Computed values

[r2SCAN] rhombohedral CaSnN2 (R-3m, No. 166), at 600 K: frequency below which heat is carried in 100 nm grains (50%) = 133 cm-1, frequency below which heat is carried in 100 nm grains (90%) = 292 cm-1